First-principles data

AuNb2Ru [P4/mmm]; r2SCAN; interband ε_2 at 0.5 eV: 77; interband ε_2 at 0.75 eV: 56; interband ε_2 at 1 eV: 29; interband ε_2 at 1.25 eV: 33; interband ε_2 at 1.5 eV: 34; interband ε_2 at 2 eV: 32
CuS3SnY [P21/m]; r2SCAN; elastic tensor component C11: 85.5 GPa; elastic tensor component C12: 14.7 GPa; elastic tensor component C13: 28.0 GPa; elastic tensor component C22: 99.4 GPa; elastic tensor component C23: 28.1 GPa; elastic tensor component C33: 68.5 GPa
Mn5ScV4 [P4/mmm]; r2SCAN; interband ε_2 at 0.5 eV: 40; interband ε_2 at 0.75 eV: 31; interband ε_2 at 1 eV: 28; interband ε_2 at 1.25 eV: 21; interband ε_2 at 1.5 eV: 19; interband ε_2 at 2 eV: 16
PbHgMnO4 [Imma]; r2SCAN+U; modulus of the Mn atomic spin moment with SO coupling: 4.05 μ_B